Simulation summary

DFT-r2SCAN gives cleavage through a sheet of Cu on Ni sites in the (110) plane of NiAl (Pm-3m) (2.16 Cu per nm² or 1 per 4 primitive cells of the plane, neutral cell, cut between atomic planes 2.02 Å apart, with Ni and Al outermost on both sides, with Cu in the crystal before cleaving) a Cu Bader charge of -1.40 e, a d_min(Cu-Al) of 2.508 Å and a dilation normal to the plane of the sheet of 0.02 Å.
r2SCAN on r2SCAN+rVV10 geometries predicts that a surface Cu atom (bonded to 9 Cu, and to O of the adsorbate; 0.1 Å above the adsorbate-free surface's top heavy atom; one of 4 alike) beside intact adsorbed Sn(OMe)4 on clean (111) surface of copper (coverage 1.14 × 10¹⁴ cm⁻²) (remark: partly dissociated, with a bond stretched by over 18%) has a Q_Bader of Cu (ground state) of 0.19 e, a Bader charge of Cu with the core hole (hole charge included) of 0.69 e and an initial-state Cu 2p3/2 CLS range over like atoms (max − min) of 0.15 eV.